MoSi2 (moly disilicide) in I4/mmm, #139, dissolved Ti, rich limits from the elemental reference phases or the onset of spontaneous vacancy formation, neglecting secondary compound phases; optB86b-vdW on r2SCAN geometries (remark: not checked against measurements; may not be converged with the cell's size; this route is in doubt); equilibrium activation energy of diffusion as an interstitial, from its most stable site (Mo-rich): 6.39 eV; equilibrium activation energy of diffusion as an interstitial, from its most stable site (Si-rich): 7.67 eV
tetragonal (P42/nmc) Hf0.5Zr0.5O2 with Ba on 3.12% of the cation sites and compensating vacancies on 1.56% of the O sites, clamped to the polar phase's (001) plane at -1% biaxial strain, in its own lowest orientation, one quasi-random Zr16Hf15BaO63 cell; DFT-LDA (remark: the same calculation in r2SCAN+rVV10 missed its lab check; the tetragonal cell is distorted, and is tetragonal only on average); mean static permittivity (at fixed strain): 33.7; static permittivity normal to the film (at fixed strain, with its fourfold axis in the film's plane): 31.7; lowest principal static permittivity (at fixed strain): 28.1; middle principal static permittivity (at fixed strain): 32.8; highest principal static permittivity (at fixed strain): 40.2